DFT results

| Formula | Space group | System | Theory | DOS within ~0.2 eV of EF [states/eV per atom] | Mean carrier speed at the Fermi energy [10⁵ m/s] |
|---|---|---|---|---|---|
| Au2Nb | P6/mmm | 12 GPa | WC | 0.302 | 6.429 |